transition-state theory on rev-vdW-DF2//r2SCAN+rVV10 predicts that the etch step (*O)3Si(OH) + HF(g) + H2O(g) → (*O)2SiF(OH) + *OH + H2O(g) (HF breaking the Si-O back bond, with H2O as the proton's relay) on amorphous SiO2 bearing 2.1 trimethylsiloxy groups and 2.1 OH groups per nm² (initial d(Si-O) = 1.60, 1.61, 1.62, 1.65 Å at the reacting Si, 1.61 Å bond broken, cell area 1.45 nm²) (remark: r2SCAN+rVV10 missed its lab check on barriers; a higher saddle may lie on the way; a lower path may exist; one patch of a glass that a learned potential made; one site of one small amorphous model; the products lie above the transition state) has a log10 of the forward rate constant (s⁻¹) at 25 °C, starting from the adsorbed reactant of -12.9, a log10 of the forward rate constant (s⁻¹) at 250 °C, starting from the adsorbed reactant of -1.6 and a log10 of the forward rate constant (s⁻¹) at 600 °C, starting from the adsorbed reactant of 4.4.